compound & system & method & remark & vibrational frequency in the harmonic approximation [cm-1] \\
\hline
amorphous SiO$_{2}$ surface carrying 4.1 × 10¹⁴ OH/cm² & band of the bend of OH bonded to Si (the 3rd highest in wavenumber of 3 such; one mode per cell) at the reacting site before the step O-H* + O-Si(nPr)Cl2* → (O)2Si(nPr)Cl* + HCl (earlier: Si(nPr)Cl3 binds at O-H and loses Cl as HCl), 1.5 nm² cell & r2SCAN+rVV10 & such values missed their lab check in r2SCAN+rVV10; one small patch, and a learned potential made the glass & 886 \\